First-principles data

| Compound | Space group | Case | lab value | Method | Remark | Result |
|---|---|---|---|---|---|---|
| PtMo$_{3}$ | Pm$\bar{3}$m, cubic | - | - | SCAN | - | density of states within about 0.2 eV of the Fermi level 0.705 states/eV per atom |
| alpha-Sc | - | - | - | PBE | - | density of states within about 0.2 eV of the Fermi level 2.012 states/eV per atom; Drude plasma energy (mean over directions) 3.771 eV; Drude plasma energy (in the basal plane) 3.082 eV; Drude plasma energy (along c) 4.866 eV; resistivity times mean free path, ρλ (mean over directions) 9.037 10⁻¹⁶ Ω m²; resistivity times mean free path, ρλ (in the basal plane) 14.17 10⁻¹⁶ Ω m² |
| Ru$_{2}$NbTi | Fm$\bar{3}$m, cubic | P = 15 GPa | - | PBE | doubtful | density of states within about 0.2 eV of the Fermi level 0.791 states/eV per atom |
| NbHf$_{2}$TiSi$_{4}$ | Pmmm, orthorhombic | - | - | r2SCAN | - | density of states within about 0.2 eV of the Fermi level 0.473 states/eV per atom |
| ordered PbGe$_{0.5}$Sn$_{0.5}$ | P3m1, trigonal | - | - | PBEsol | - | density of states within about 0.2 eV of the Fermi level 0.237 states/eV per atom |
| RhCuAl2 | P4/mmm | +2% biaxial strain in the (001) plane, other dimensions held | - | WC | - | density of states within about 0.2 eV of the Fermi level 0.338 states/eV per atom; mean Fermi velocity 6.539 10⁵ m/s |
| Ni$_{2}$Pt$_{2}$GeSi$_{3}$ | Pm, monoclinic | +1.6% (001) biaxial strain, out-of-plane dimension fixed | - | revPBE | - | density of states within about 0.2 eV of the Fermi level 0.340 states/eV per atom |
| TiMoGe2Si2 | F222 | - | - | r2SCAN | - | density of states within about 0.2 eV of the Fermi level 0.388 states/eV per atom |
| SnMoS$_{4}$ | - | 2D form | - | PBEsol | - | density of states within about 0.2 eV of the Fermi level 0.400 states/eV per atom |
| GaTi$_{6}$Sb | P$\bar{6}$m2, hexagonal | P = 5 GPa | - | PBE | - | density of states within about 0.2 eV of the Fermi level 0.995 states/eV per atom |
| Fe4PtPdNi2 | Pmm2 | - | - | r2SCAN | - | density of states within about 0.2 eV of the Fermi level 0.613 states/eV per atom; spin polarisation near the Fermi level -57.84 %; largest spin moment on one atom 3.294 μB |
| AuSrSi$_{3}$ | I4mm, tetragonal | +2.25% biaxial strain parallel to (001) | - | revPBE+D3(BJ) | - | density of states within about 0.2 eV of the Fermi level 0.292 states/eV per atom; mean in-plane stress, positive in tension 2.866 GPa |
| Cu$_{4}$PtLu | F$\bar{4}$3m, cubic | - | - | r2SCAN | - | density of states within about 0.2 eV of the Fermi level 0.586 states/eV per atom |
| ordered Zr$_{0.5}$Ti$_{0.5}$Se$_{2}$ | P$\bar{4}$m2, tetragonal | P = 0.5 GPa | - | PBE+rVV10L | doubtful | density of states within about 0.2 eV of the Fermi level 0.127 states/eV per atom |
| CrB | Cmcm | - | - | r2SCAN | - | density of states within about 0.2 eV of the Fermi level 0.614 states/eV per atom; mean Fermi velocity 3.584 10⁵ m/s |
| NiCoFe$_{2}$ | P4/mmm, tetragonal | +1% biaxial strain parallel to (001) | - | LDA | - | density of states within about 0.2 eV of the Fermi level 1.299 states/eV per atom; spin polarisation near the Fermi level -76.56 %; largest spin moment on one atom 2.639 μB |
| body-centered cubic Li | - | - | shear modulus 4.22 GPa, Young's modulus 11.8 GPa, C11 13.42 GPa (bcc, single crystal, 298 K), C12 11 GPa (single crystal, 300 K, adiabatic) | LDA | - | density of states within about 0.2 eV of the Fermi level 0.476 states/eV per atom; mean Fermi velocity 8.204 10⁵ m/s; shear modulus (Hill average) 4.82 GPa; Young's modulus (Hill average) 13.16 GPa; elastic constant C11 16.81 GPa; elastic constant C12 16.01 GPa |
| WSiC$_{2}$ | P6$_{3}$mc, hexagonal | -2.4% biaxial strain parallel to (10$\bar{1}$0) | - | PBEsol | - | density of states within about 0.2 eV of the Fermi level 0.446 states/eV per atom |
| In$_{3}$Ni$_{2}$Pd | R3m, rhombohedral | P = 4 GPa | - | PBE | - | density of states within about 0.2 eV of the Fermi level 0.554 states/eV per atom |
| Ru3Pd2Ge2Si3 | Cmmm | at 3 GPa | - | PBE | doubtful | density of states within about 0.2 eV of the Fermi level 0.315 states/eV per atom |
| PdTiSi$_{2}$ | Pmn2$_{1}$, orthorhombic | -4.5% biaxial strain parallel to (001) | - | PBEsol | - | density of states within about 0.2 eV of the Fermi level 0.451 states/eV per atom |
| FeCdSeTe | R3m, rhombohedral | - | - | PBEsol | not the ground state | density of states within about 0.2 eV of the Fermi level 1.158 states/eV per atom; mean Fermi velocity 1.373 10⁵ m/s; spin polarisation near the Fermi level -82.43 %; largest spin moment on one atom 3.223 μB |
| CuNb | R$\bar{3}$m, rhombohedral | - | - | PBEsol | - | density of states within about 0.2 eV of the Fermi level 0.897 states/eV per atom; mean Fermi velocity 5.194 10⁵ m/s |
| MgZrBi2 | R-3m | - | - | PBEsol | - | density of states within about 0.2 eV of the Fermi level 0.433 states/eV per atom; mean Fermi velocity 4.925 10⁵ m/s |